Calculated properties

reaction TaCp(NH)(CO)* → TaCp(CO)* + NH* on N-terminated ε-TaN(10-11) | optB88-vdW//rev-vdW-DF2 (remark: the same calculation in rev-vdW-DF2 missed its lab check; the saddle has no imaginary mode on a rigid slab; the barrier may be too low, as DFT didn't follow the whole path) | activation energy from the adsorbed reactant: 0.36 eV
dissociation of adsorbed Rh(acac)3 into adsorbed Rh(CH$_3$C(O)CHC(CH$_2$)O)(acac)2 and adsorbed H on Rh(111), acac: acetylacetonate | RPBE//rev-vdW-DF2 (remark: the reactant is unbound in this method, so this means little) | activation energy from the adsorbed reactant: 0.50 eV
RhCl(PF$_3$)* → RhCl* + PF$_3$* on Al/Rh-terminated RhAl(110) | RPBE//rev-vdW-DF2 | activation energy from the adsorbed reactant: 0.78 eV
SiHOC(CH$_3$)(CHC(CH$_3$)(O))* → SiOC(CH$_3$)(CHC(CH$_3$)(O))* + H* on Mo(321) | optB88-vdW//rev-vdW-DF2 (remark: the same calculation in rev-vdW-DF2 missed its lab check) | activation energy from the adsorbed reactant: 0.05 eV
reaction Al(hfac)I* → AlI* + hfac* on Al-terminated θ-CuAl2(001), hfac: hexafluoroacetylacetonate | optB88-vdW//rev-vdW-DF2 (remark: the same calculation in rev-vdW-DF2 missed its lab check; the saddle has no imaginary mode on a rigid slab) | activation energy from the adsorbed reactant: 0.77 eV
Ir(CH$_2$CHCH$_2$)$_3$(a) → Ir(CH$_2$CHCH$_2$)$_2$(CH$_2$CHCH)(a) + H(a) on the Ir(211) facet | r2SCAN+rVV10//rev-vdW-DF2 (remark: the same calculation in rev-vdW-DF2 missed its lab check) | activation energy from the adsorbed reactant: 0.17 eV | E$_{TS}$ relative to the gas-phase reactant: -6.15 eV
reaction AlH2(Cp)* → AlH(Cp)* + H* on Al/Ir-terminated IrAl(110) | r2SCAN+rVV10//rev-vdW-DF2 (remark: the same calculation in rev-vdW-DF2 missed its lab check; a bond is so stretched that an adsorbate may be little more than its pieces; the saddle has no imaginary mode on a rigid slab) | activation energy from the adsorbed reactant: 0.26 eV
elementary step SiN* → N* + Si* on the Si-terminated TaSi$_2$(10$\bar{1}$2) slab | r2SCAN+rVV10//rev-vdW-DF2 (remark: the same calculation in rev-vdW-DF2 missed its lab check) | activation energy from the adsorbed reactant: 1.04 eV
reaction Ru(C2H5)Cp(CO)* → RuCp(CO)* + C2H5* on Ru(10-15) | RPBE//rev-vdW-DF2 (remark: the barrier may be far too high, as the path may not begin at the reactant's lowest pose) | activation energy from the adsorbed reactant: 0.57 eV
loss of one I atom from adsorbed SiCl$_2$I to the surface, forming SiCl$_2$* and I*, on Si-terminated Mo$_3$Si(110) | r2SCAN+rVV10//rev-vdW-DF2 (remark: the same calculation in rev-vdW-DF2 missed its lab check) | activation energy from the adsorbed reactant: 0.08 eV
the reaction Ti(CH3)Cl2* → TiCl2* + CH3* on Si-terminated C49-TiSi2(021) (axes a < c < b) | optB88-vdW//rev-vdW-DF2 (remark: the same calculation in rev-vdW-DF2 missed its lab check; the surface itself rearranges) | activation energy from the adsorbed reactant: 0.23 eV
the reaction Mo((CH3)3CN)2(NH)* → Mo((CH3)3CN)2N* + H* on Mo/N-terminated β-Mo2N(001) | RPBE//rev-vdW-DF2 (remark: the program warned about an electronic state) | activation energy from the adsorbed reactant: 1.20 eV
reaction CoCp(CO)* → Co(CO)* + (Cp)* on Si-terminated CoSi2(111) | optB88-vdW//rev-vdW-DF2 (remark: the same calculation in rev-vdW-DF2 missed its lab check) | activation energy from the adsorbed reactant: 0.30 eV
surface decomposition of CH$_3$* to CH$_2$* + H* on the Si termination of tetragonal-phase MoSi$_2$(112) | optB88-vdW//rev-vdW-DF2 (remark: the same calculation in rev-vdW-DF2 missed its lab check; the surface itself rearranges) | activation energy from the adsorbed reactant: 1.57 eV
reaction Co(acac)* → Co* + acac* on Co/Si-terminated CoSi(100), acac: acetylacetonate | optB88-vdW//rev-vdW-DF2 (remark: the same calculation in rev-vdW-DF2 missed its lab check; the saddle has no imaginary mode on a rigid slab; the barrier may be too low, as DFT didn't follow the whole path; a much lower path may exist) | activation energy from the adsorbed reactant: 1.43 eV
acac* → CH$_3$C(O)CHC(CH$_2$)O* + H* on the Co(0001) surface, acac: acetylacetonate | optB88-vdW//rev-vdW-DF2 (remark: the same calculation in rev-vdW-DF2 missed its lab check) | activation energy from the adsorbed reactant: 0.94 eV